Computed values

We ran RPBE-D3//r2SCAN+rVV10 on SiMe3(NMe2) adsorbed on AlN(10-10), with one NH2 on each top Al and one H on each top N (coverage 1.08 per nm², intact) (remark: not checked against measurements) and found that its adsorbate binding energy Eb (more negative = stronger binding) is -0.59 eV. When Al(Me-amd)I2 adsorbed on Al/Cu-terminated θ-CuAl2(101) (Me-amd: N,N'-dimethylacetamidinate) is calculated with optB88-vdW//rev-vdW-DF2 (remark: the same calculation in rev-vdW-DF2 missed its lab check on binding energies), the harmonic ΔG_ads at 200 °C, 10 Pa is -0.24 eV, the harmonic ΔG_ads at 300 °C, 10 Pa is 0.08 eV and the harmonic ΔG_ads at 400 °C, 10 Pa is 0.40 eV. When an ordered monolayer of the carboxylic acid C12H22O2 (R-COOH → RCOO* + ½ H2, R = undec-10-enyl) on unmodified tantalum (110) (packing density 4.35 molecules/nm², 1 per supercell) is calculated with rev-vdW-DF2 (remark: not checked against measurements), the bare-substrate work function is 4.98 eV. We ran transition-state theory on r2SCAN+rVV10 on a Pd adatom on Pt(100) (remark: this method missed its lab check on barriers) and found that its adatom hop rate per path along the easy diffusion direction at 25 °C is 0.010 s⁻¹, its adatom hop rate per path along the easy diffusion direction at 100 °C is 7.9 s⁻¹, its adatom hop rate per path along the easy diffusion direction at 250 °C is 16000 s⁻¹ and its adatom hop rate per path along the easy diffusion direction at 400 °C is 1.1e+06 s⁻¹. We ran r2SCAN+rVV10//rev-vdW-DF2 on the reaction cyclo[CCHCHCHCH]* → cyclo[CCCHCHCH]* + H* on Rh(100) (remark: the same calculation in rev-vdW-DF2 missed its lab check) and found that its activation energy (Ea) relative to the adsorbed reactant state is 0.58 eV. We ran DD-r2SCAN on interstitial nickel in alpha-Al₂O₃ (total magnetization (μB): 2 for q = +2, 1 for q = +1) (remark: such barriers missed their lab check, and real ones can be far lower) and found that its Eb (Marcus), electron capture, q = +2 is 1.01 eV. When lanthanum-site calcium complexed with aluminum-site magnesium in rhombohedral LaAlO₃ (lowest-energy structure taken separately for each charge) is calculated with DFT-HSE06 (remark: rough, as the host's stress is far from linear; the pair may not be bound; not checked against measurements), the minimum principal component of the elastic dipole tensor, charge state -2, Fermi level at the valence band maximum (positive for expansion) is 7.6 eV, the second-largest principal value of the elastic dipole tensor Pij at q = -2 with the Fermi level at the valence band edge (positive sign for expansion) is 7.9 eV and the maximum principal elastic dipole, charge -2, EF − E_VBM = 0 (positive for expansion) is 7.9 eV. When the reaction C5H6* → C5H5* + H* on the Cu(111) surface is calculated with harmonic transition-state theory on rev-vdW-DF2 (remark: this method missed its lab check on barriers), the base-10 logarithm of the forward reaction rate constant in s⁻¹ at 200 °C is 7.9, the base-10 logarithm of the forward reaction rate constant in s⁻¹ at 300 °C is 8.8, the base-10 logarithm of the forward reaction rate constant in s⁻¹ at 400 °C is 9.5, the lg(k_rev/s⁻¹) at 300 °C, site-normalised, unit coverages is 4.4 and the common logarithm of the reaction probability per molecule striking the surface from the gas at 300 °C is -2.9. When Pd in solid solution in ZrB₂ [P6/mmm, hexagonal] (element-rich limits at μi = μi(pure element) or where a vacancy formation energy reaches zero, other compounds neglected) is calculated with DFT-r2SCAN (remark: not checked against measurements; may not be converged with the cell's size; this route is in doubt), the activation energy for interstitial diffusion at equilibrium under Zr-rich conditions, referenced to the most stable site is 8.62 eV and the activation energy for interstitial diffusion at equilibrium under B-rich conditions, referenced to the most stable site is 9.03 eV. When an O atom (bonded to 3 Ga; 2.59 Å from the defect) (the higher in shift of 2 such) at an O vacancy holding one H (charge -1; as H on metal; the missing O was bonded to 3 Ga; nearest metals Ga at 1.9 Å, Ga at 2.0 Å, Ga at 2.2 Å, Ga at 3.0 Å and Ga at 3.2 Å) in Ga₂O₃ in the amorphous state is calculated with DFT-r2SCAN (remark: not checked against measurements; a learned potential made the glass; metals trap two of the electrons; without the cell's charged background, about 0.2 eV higher per unit of positive charge; with the core hole its sign may differ), the initial-state O 1s core-level binding energy shift relative to the O average in the defect-free film is 0.55 eV and the change in the atom's initial-state O 1s binding energy on introducing the defect is 0.52 eV. We ran harmonic transition-state theory on r2SCAN+rVV10//rev-vdW-DF2 on the reaction Ni(Me-amd)2* → Ni(CH3NC(CH3)NCH2)(Me-amd)* + H* on Al/Ni-terminated NiAl(110) precovered with 1.8 CH3CH(CH2)CH3 per nm² (1.64 nm² cell, Me-amd: N,N'-dimethylacetamidinate) (remark: the same calculation in rev-vdW-DF2 missed its lab check on clean surfaces' barriers; may be too fast, as any rise to the separated fragments isn't counted) and found that its base-10 logarithm of the forward reaction rate constant in s⁻¹ at 200 °C is 6.2, its base-10 logarithm of the forward reaction rate constant in s⁻¹ at 300 °C is 7.4, its base-10 logarithm of the forward reaction rate constant in s⁻¹ at 400 °C is 8.2 and its common logarithm of the reaction probability per surface collision from the gas phase at 300 °C, layer blocking not included is 0.0. When an O atom (in C12H10Co2O6; bonded to C, and to 2 Mo of the surface) of reacted dicobalt hexacarbonyl tert-butylacetylene (rearranged) on 0.5 ML O(3-fold hollow)/Mo(110)-(2×1) (adsorption density 0.55 nm⁻²) is calculated with r2SCAN ΔSCF on r2SCAN+rVV10 geometries (remark: not checked against measurements; other products may be lower), the ΔEB(O 1s) + Φ(adsorbate-free surface), relative to gaseous Co2(CO)6(HC≡CtBu), O bonded to C is -2.91 eV, the initial-state part of the O 1s shift (relative to O bonded to C in gaseous CCTBA, after adding the adsorbate-free surface's work function) is -0.23 eV and the final-state (screening) part of the O 1s shift (relative to O bonded to C in gaseous CCTBA, after adding the adsorbate-free surface's work function) is -2.68 eV.